formula & space group & functional & result \\
\hline
Sr4Ni3C5 & C2/m & DFT (r2SCAN) & mean atoms-in-molecules (AIM) charge on Sr 1.40 e; mean atoms-in-molecules (AIM) charge on Ni -0.21 e; mean atoms-in-molecules (AIM) charge on C -1.00 e \\
MnFeRu4Ga2 & P4/mmm & DFT (r2SCAN) & formation energy per atom -0.28 eV/atom \\
BiMnBr5 & C2/c & r²SCAN+U+rVV10 & me* (DOS) 3.6 mₑ; effective density of states at the conduction band edge at room temperature 1.7e+20 per cm³; energy separation to the next conduction band of the same spin 0.87 eV; effective mass (holes) 0.86 mₑ; DOS effective mass m*_DOS (holes) 1.6 mₑ; hole effective density of states (Nv) at room temperature 5e+19 per cm³ \\
RbCe2Br7 & Cmmm & r²SCAN+U & net spin moment 0.00 μB/atom \\
HfZrTi2P2 & I4mm & DFT (r2SCAN) & imaginary part of the interband dielectric function at 0.5 eV 53; imaginary part of the interband dielectric function at 0.75 eV 31; imaginary part of the interband dielectric function at 1 eV 30; imaginary part of the interband dielectric function at 1.25 eV 30; imaginary part of the interband dielectric function at 1.5 eV 26; imaginary part of the interband dielectric function at 2 eV 20 \\
Cs3GeTe3 & C2/c & r²SCAN+rVV10 & bandgap pressure coefficient αP -56.6 meV/GPa; computed change in band gap per unit volumetric strain 0.74 eV; computed volume deformation potential of the minimum direct band gap -0.47 eV; bulk modulus 13.1 GPa \\
CsAgCo2Cl6 & C2/c & r²SCAN+U+rVV10 & Cl 3p electron count per atom (filled states) 5.6; chlorine 3p band centre (filled states only, valence band top at zero) -2.75 eV \\
Ti3Ni2Al3 & P-62m & DFT (r2SCAN) & imaginary part of the interband dielectric function at 3 eV 12; imaginary part of the interband dielectric function at 5 eV 9.3 \\
LaCo2In & Pmma & DFT (r2SCAN) & net spin moment 0.00 μB/atom \\
BaSr2CaPd & P4/mmm & DFT (r2SCAN) & Ba 5d projected DOS at the Fermi level (states/eV per Ba atom) 0.90; Sr 4d projected DOS at the Fermi level (states/eV per Sr atom) 0.56; Ca 3d projected DOS at the Fermi level (states/eV per Ca atom) 0.33; Pd 4d projected DOS at the Fermi level (states/eV per Pd atom) 0.051 \\
Y3Rh4Sn4 & Immm & DFT (r2SCAN) & computed band gap Eg 0.00 eV \\
SrMg3Cl8 & R-3m & r²SCAN+rVV10 shifted to the HSE06 gap & refractive index perpendicular to the c axis at 589 nm 1.66; RI at 589 nm (along c) 1.68 \\
Y8GeSe3S3 & R-3m & DFT (r2SCAN) & NN Y–S separation 2.74 angstrom; NN Y–Ge separation 2.81 angstrom; NN Y–Se separation 2.89 angstrom \\
SrCa2Mg2 & P4/mbm & DFT (r2SCAN) & average Bader volume of Sr 30.0 Å^3; average Bader volume of Ca 20.9 Å^3; average Bader volume of Mg 57.0 Å^3 \\
Mg5Pt6Cu & Immm & DFT (r2SCAN) & resistivity–mean free path product along the worst axis 13.4 ×10⁻¹⁶ Ω m² \\
C6H4N2O7U & C2 & r²SCAN+rVV10 & computed smallest direct band-gap energy Eg,dir 2.55 eV; computed band-gap energy (incl. SOC) 2.27 eV \\